We ran r²SCAN on an extra Ru atom in hydrogenated amorphous silicon carbide (SiC:H) with 42% H (charge +1, mean over cells' lowest sites) (remark: this method missed its lab check; the glass is a bond-switching model) and found that its nearest-neighbour distance from Ru is 1.67 Å.
We ran optB88-vdW//r2SCAN+rVV10 on MoOCl4 adsorbed on a full inhibitor layer of butylphosphonic acid (bound by BuPO3H2 + OH* → PC4H10O3* + H2O; 3.4 per nm²) on a-SiO₂ slab with 4.1 surface OH per nm² (1.45 nm² cell) (remark: not checked against measurements; one patch of a glass that a learned potential made; the slab has a lower form) and found that its adsorption energy for molecular (undissociated) adsorption, negative if favourable is -1.02 eV.
When the reaction cyclo[CH(SiH₃)CHCHCHCH]* → (Cp)* + SiH₃* on Ni/Si-terminated NiSi(111) is calculated with harmonic transition-state theory on RPBE//rev-vdW-DF2 (remark: a much lower path may exist; the saddle is mainly another motion than the bond's breaking), the log₁₀ of the forward rate constant kf (s⁻¹) at 200 °C is -4.4, the log₁₀ of the forward rate constant kf (s⁻¹) at 300 °C is -1.3, the log₁₀ of the forward rate constant kf (s⁻¹) at 400 °C is 0.9, the log10 of the reverse reaction rate per site in s⁻¹ at unit coverages and 300 °C is -8.7 and the log10 of the reactive sticking probability at 300 °C is -16.2.
We ran PBE0-D3(BJ)//ωB97X-D3(BJ) on the gas-phase dissociative ionization e⁻ + Nb(OEt)5 → Nb(OEt)4 + OEt⁺ (rearranged) + 2 e⁻ (remark: not checked against measurements) and found that its reaction threshold energy from thermochemistry at 0 K is 10.06 eV.
When a C atom (bonded to H and 2 C, and to Mo of the surface; C-C 1.43 to 1.46 Å, C-surface Mo 2.21 Å; one of 3 alike) of intact adsorbed benzene on bare Mo(110) slab (coverage 0.89 per nm²) is calculated with PBEsol ΔSCF on r2SCAN+rVV10 geometries (remark: not checked against measurements), the core-level C 1s binding-energy shift (relative to C bonded to H and 2 C in gaseous C6H6, after adding the adsorbate-free surface's work function) is -1.61 eV.
We ran scalar-relativistic PBE0 on an isolated pair of neutral Br and I atoms (lowest electronic state found, relative to the separate atoms) (remark: not checked against measurements) and found that its potential energy of interaction with the atoms 2.2 Å apart is -1.487 eV and its potential energy of interaction with the atoms 2.4 Å apart is -2.168 eV.
We ran r2SCAN+rVV10 on the reaction Si-O + H2O → Si-OH + H-O of one molecule with one Si-O bond in CaMgSi₂O₆ (amorphous) (at one 1.62 Å bond picked as typical, with the attacked Si bonded to 4 O, and the leaving O to 1 Si and 2 Ca at angles of 94° and 108° to the bond) (remark: barely checked against measurements; a learned potential made the glass; other bonds change too; probably about 0.2 eV too low, to judge by coupled cluster on molecules; the search is unsure in glasses with a metal; the highest of 2 saddles; includes the molecule's move from another atom, where it may react more easily; a higher saddle may lie on the way) and found that its ΔE‡ relative to the molecule's lowest minimum beside the bond is 1.11 eV.
We ran PBEsol on r2SCAN+rVV10 geometries on the 180° domain boundary on (101̄0) in wurtzite Al₀.₇₅₀Y₀.₂₅₀N (the zigzag inversion boundary IDB*, one random arrangement of 216 sites) (remark: not checked against measurements) and found that its domain-wall energy is 107 mJ/m² and its mean domain-wall motion barrier (rigid planar wall, one step) is 371 mJ/m².
We ran HSE on oxygen vacancy (V_O) close to the interface between amorphous Al₂O₃ and amorphous InGaZn₄O₇ (2.1 Å into the amorphous Al2O3 from interface 2, total charge +1, reaction: H in the O vacancy → the vacancy + H on a nearby anion) (remark: one path at one site in one model; the reactants have a lower arrangement; not checked against measurements) and found that its Ea (forward) is 1.21 eV and its ΔE_rxn is 0.01 eV.
We ran LAK on r2SCAN geometries on a Zn atom (bonded to 4 O; 3.83 Å from the defect) at interstitial H (charge -1; as H on metal; nearest metals Zn at 1.6 Å, In at 2.0 Å, In at 2.4 Å, Zn at 2.8 Å and Ga at 3.7 Å) in amorphous In-Ga-Zn oxide (In:Ga:Zn = 2:1:1) (remark: such values missed their lab check; a learned potential made the glass; usually not the lowest form at this charge; includes a lasting rearrangement of the glass) and found that its ⁶⁷Zn quadrupolar coupling constant C_Q is -23.8 MHz.
When the V–Te pair (neutral atoms, isolated) (lowest electronic state found, the interaction energy over the bare nuclei's repulsion) is calculated with scalar-relativistic r2SCAN (remark: not checked against measurements), the screening function at r = 0.3 Å is 0.134, the screening function at r = 0.35 Å is 0.106, the screening function at r = 0.4 Å is 0.0849, the screening function at r = 0.45 Å is 0.0694, the screening function at r = 0.5 Å is 0.0570 and the screening function at r = 0.6 Å is 0.0374.
When a surface Ta atom (bonded to 5 N, and to Si of the adsorbate; 0.6 Å below the adsorbate-free surface's top heavy atom) beside reacted SiMe3(NHSiMe3) (split into C3H10NSi (on Ta) and C3H9Si (on Ta)) on adsorbate-free cubic-phase TaN(100) with structural distortion (coverage 0.65 per nm²) is calculated with r2SCAN+rVV10 (remark: the thin slab distorts; the surface is metastable, as it has a lower form; other products may be lower), the smallest bond length d(Ta–N) is 2.18 Å, the max. Ta-N bond distance is 2.30 Å and the Ta(surface)-Si(adsorbate) bond distance is 2.67 Å.
We ran r2SCAN+rVV10//rev-vdW-DF2 on bond scission in adsorbed CH₂CH yielding CH₂C* + H* on the Si/Ti-terminated (131) plane of the C54 polymorph of TiSi₂ (Miller indices for a < b < c) (remark: not checked against measurements) and found that its reaction energy at infinite separation of the adsorbed species is 0.28 eV.
When the second intermediate in the aqueous cleavage of the Si-N bond of Si(NH2)F2-N(SiH3)2 (a cluster model of silicon nitride) by H3PO4 (3 further explicit waters, etchant at 1 mol/L, associative path; at this point: adduct) is calculated with ωB97M-V/SMD//B3LYP-D4, the Si(central)–N(leaving) Wiberg index is 0.79, the central Si atomic charge (IAO) is 1.90 e, the leaving-nitrogen IAO charge is -1.31 e and the bond order (Wiberg) of the new Si–O linkage is 0.65.
We ran optB88-vdW//r2SCAN+rVV10 on the reaction [C5HF6O2]* + MoCl5 → Cl* + [C5HF6O2]MoCl4* at a full inhibitor layer of hexafluoroacetylacetone (enol) (bound by Hhfac + OH* → C5HO2F6* + H2O; 2.7 per nm²) on a-Al₂O₃ slab with 7.2 surface OH per nm² (1.11 nm² cell) (remark: not checked against measurements; from a constrained structure, not a true saddle; one patch of a glass that a learned potential made; the slab has a lower form) and found that its transition-state energy relative to the separated reactants is 2.88 eV and its ETS − EIS, with the adsorbed state as initial state (IS) is 3.53 eV.
We ran r²SCAN on a Zn atom (bonded to 4 O; 3.30 Å from the defect) at an O vacancy (charge +2; the missing O was bonded to 1 In and 3 Zn; nearest metals Zn at 2.2 Å, Zn at 2.6 Å, In at 2.7 Å, Zn at 2.7 Å and Zn at 3.3 Å) in non-crystalline In–Ga–Zn oxide with [In]:[Ga]:[Zn] = 3:1:1 (remark: such values missed their lab check; a learned potential made the glass) and found that its ⁶⁷Zn quadrupolar coupling constant C_Q is -16.1 MHz and its EFG asymmetry parameter η is 0.13.
When SiI₂ transfer from adsorbed cyclo[CH(SiI₂)CHCHCHCH] to the Si-terminated (101̄1) surface of hexagonal MoSi₂ to leave adsorbed Cp is calculated with optB88-vdW//rev-vdW-DF2 (remark: not checked against measurements; the surface itself rearranges), the reaction energy at infinite separation of the adsorbed species is -0.04 eV.
We ran HSE06 on r2SCAN geometries on an O atom (bonded to 2 In, 1 Ga and 1 Zn; 3.93 Å from the defect) at an O vacancy (charge 0; the missing O was bonded to 2 In, 1 Ga and 1 Zn; nearest metals Ga at 1.5 Å, In at 1.9 Å, Zn at 2.0 Å, In at 2.6 Å and Ga at 3.0 Å) in amorphous In-Ga-Zn oxide (In:Ga:Zn = 3:1:2) (remark: such values missed their lab check; a learned potential made the glass) and found that its nuclear quadrupole coupling constant C_Q of ¹⁷O is 1.56 MHz.
We ran r2SCAN+rVV10 on the etch step CCl4(g) → CCl3 (on 3 Cu) + Cl (on 3 Cu), where the CCl3 is held only through its Cl, with no bond from its C to the surface (CCl4 breaking its C-Cl bond) on clean Cu(111) slab (0.88 nm² cell) (remark: a far lower form of the product probably exists) and found that its ΔE_ZPE for the reaction, from isolated reactants to product is -0.05 eV.
We ran GGA-PBEsol on the 180° domain boundary on (213̄0) in wurtzite ZnSe (an IDB* with a kink every 2½ cells, whose step moves those kinks) (remark: not checked against measurements) and found that its domain-wall energy is 154.9 mJ/m², its barrier to domain-wall propagation by one step, whole wall moving together is 84.4 mJ/m² and its polarization difference across the domain wall is 116.8 μC/cm2.
We ran B3LYP-D4/C-PCM with no outer waters on [Cu(CN)₂(H₂O)₂]⁻(aq) (roughly seesaw, singlet, ligand bound by 2 C; ligand, in any protonation state: cyanide) and found that its highest harmonic frequency is 3847 cm^-1.
We ran r²SCAN on an O atom (bonded to 3 In; 3.27 Å from the defect) at interstitial H (charge -1; as a hydroxyl; nearest metals In at 2.7 Å, In at 2.7 Å, In at 2.7 Å, Ga at 2.8 Å and In at 3.2 Å) in amorphous oxide of In and Ga in the atomic ratio 3:1 (remark: not checked against measurements; a learned potential made the glass; metals trap two of the electrons, and in HSE06 such forms are almost never as stable as charge +1; includes a lasting rearrangement of the glass; without the cell's charged background, about 0.2 eV higher per unit of positive charge; with the core hole its sign may differ) and found that its O 1s BE shift (initial state only) vs. mean O BE of the defect-free film is -0.03 eV and its initial-state oxygen 1s core-electron binding energy minus that of the same atom without the defect is 0.26 eV.
When the reaction Ru(tmm)(CO)3* + O* → Ru(tmm)(CO)2* + CO2* on Ru(10-11) (tmm: trimethylenemethane) is calculated with harmonic transition-state theory on rev-vdW-DF2 (remark: this method missed its lab check on barriers; only an estimate, as no saddle converged), the base-10 logarithm of the per-site forward rate constant in s⁻¹ at 200 °C and unit coverages is -6.5, the base-10 logarithm of the per-site forward rate constant in s⁻¹ at 300 °C and unit coverages is -3.0, the base-10 logarithm of the per-site forward rate constant in s⁻¹ at 400 °C and unit coverages is -0.5 and the log10 of the reverse reaction rate per site in s⁻¹ at unit coverages and 300 °C is 0.7.
When polar orthorhombic (Pca21) HfO2 with Lu on 12.5% of the cation sites and Ta on 12.5% of the cation sites (stress-free, one quasi-random Hf24Lu4Ta4O64 cell, single domain, axis 1 the long one and 3 along the polarization as counted from fluorite) is calculated with LDA (remark: not checked against measurements), the piezoelectric modulus d33 is -2.6 pm/V, the piezoelectric modulus d31 is -1.8 pm/V, the piezoelectric modulus d32 is -1.7 pm/V, the piezoelectric modulus d15 is -1.8 pm/V, the piezoelectric modulus d24 is 8.0 pm/V and the d33,f piezo coefficient of a clamped thin film (c-axis direction) is -3.81 pm/V.